1. monoclinic HfO2 [P21/c], vacancy of O, on the O site with 4 Hf neighbours at a mean 2.20 Å, net spin 1 μB at charge +1 and 0 μB at charge 0, in a metastable form at charge +1: r2SCAN meta-GGA ΔQ in the one-dimensional configuration coordinate diagram (+1/0) 2.87 amu^½ Å, largest atomic displacement between the +1 and 0 charge states 0.10 Å
2. an O vacancy near the interface of monoclinic HfO2(001) on amorphous SiO2, 1.9 Å into the amorphous SiO2 from interface 2, at a site bonded to 2 Si: HSE06 hybrid DFT (remark: one site in one model; a nearby site is lower; a lower state of another sort isn't counted; this method missed its lab check; includes rebonding) ΔQ = (Σ m<sub>i</sub> ΔR_i²)^½ between charge states +2 and 0 19.3 amu^½ Å
3. O-vacancy defect near the interface of an amorphous Al<sub>2</sub>O<sub>3</sub> film on amorphous InGaZn<sub>4</sub>O<sub>7</sub>, d = 5.0 Å from interface 2 into a-InGaZn<sub>4</sub>O<sub>7</sub>, first shell 1 Ga / 3 In / 1 Zn: HSE06 hybrid DFT (remark: one site in one model; the glass itself may hold the carrier; not converged with the cell's size; a lower structure may be missing; this method missed its lab check; includes rebonding) ΔQ = (Σ m<sub>i</sub> ΔR_i²)^½ between charge states +2 and 0 16.8 amu^½ Å
4. zinc-blende SiGe [F-43m], Sb on Si's site next to interstitial H, an ordered alloy, net spin 0 μB at charge +2 and 1 μB at charge +1, in a metastable form at charge +1: DD-r²SCAN (remark: one charge is never the lowest (negative U); the pair isn't bound at some charges) ΔQ in the one-dimensional configuration coordinate diagram (+2/+1) 1.17 amu^½ Å, largest atomic displacement between the +2 and +1 charge states 0.09 Å
5. diamond cubic silicon, arsenic–vacancy pair (E center) (VSi–AsSi), spin-polarized, total moment 0 μB at charge state +1 and 1 μB at charge state 0: HISS ΔQ in the one-dimensional configuration coordinate diagram (+1/0) 1.86 amu^½ Å, largest atomic displacement between the +1 and 0 charge states 0.22 Å
6. hexagonal La2O3 [P-3m1], vacancy of La, net spin 1 μB at charge 0 and 0 μB at charge -1, in a metastable form at charge -1: r2SCAN meta-GGA (remark: the same atoms are lower as another defect) ΔQ in the one-dimensional configuration coordinate diagram (0/-1) 3.15 amu^½ Å, largest atomic displacement between the 0 and -1 charge states 0.28 Å
7. alpha-quartz SiO2 [P3221], Te on O's site, net spin 2 μB at charge +2 and 1 μB at charge +1, in a metastable form at charge +1: HISS ΔQ in the one-dimensional configuration coordinate diagram (+2/+1) 3.32 amu^½ Å, largest atomic displacement between the +2 and +1 charge states 0.22 Å
8. InGaZnO4 [P2/m], Zn on In's site, with its cations ordered, on the In site with 6 O neighbours at a mean 2.19 Å, net spin 2 μB at charge +1 and 1 μB at charge 0: HISS ΔQ in the one-dimensional configuration coordinate diagram (+1/0) 10.46 amu^½ Å, largest atomic displacement between the +1 and 0 charge states 1.09 Å
9. beta-gallium oxide, chromium substitutional on gallium (CrGa), gallium site having 6 oxygen neighbours, mean distance 2.00 Å, excess of spin-up over spin-down worth 1 μB at charge +2 and 2 μB at charge +1, charge +2 relaxed to a metastable form: DD-r²SCAN (remark: may be a broken-symmetry spin state) ΔQ in the one-dimensional configuration coordinate diagram (+2/+1) 2.76 amu^½ Å, largest atomic displacement between the +2 and +1 charge states 0.25 Å
10. alpha-gallium nitride, silicon substitutional on nitrogen (SiN), spin-polarized, total moment 0 μB at charge state +3 and 1 μB at charge state +2: HISS (remark: it has rearranged away from the named sites; one charge is never the lowest (negative U); the same atoms are lower as another defect) ΔQ in the one-dimensional configuration coordinate diagram (+3/+2) 2.57 amu^½ Å, largest atomic displacement between the +3 and +2 charge states 0.18 Å
11. C [Fd-3m], vacancy of C, net spin 1 μB at charge +1 and 0 μB at charge 0: DD-r²SCAN (remark: the spin is unsure; may be a broken-symmetry spin state) ΔQ in the one-dimensional configuration coordinate diagram (+1/0) 0.30 amu^½ Å, largest atomic displacement between the +1 and 0 charge states 0.03 Å
12. near-interface oxygen vacancy in a-SiO<sub>2</sub>/a-InGaZnO<sub>4</sub>, structural model 2, 1.7 Å from interface 1 in a-SiO<sub>2</sub>, coordinated by 2 Si: HSE06 hybrid DFT (remark: one site in one model; a metastable level; a nearby site is lower; a lower state of another sort isn't counted; includes a wider rearrangement of the stack; not converged with the cell's size; this method missed its lab check; includes rebonding) ΔQ = (Σ m<sub>i</sub> ΔR_i²)^½ between charge states +1 and 0 25.1 amu^½ Å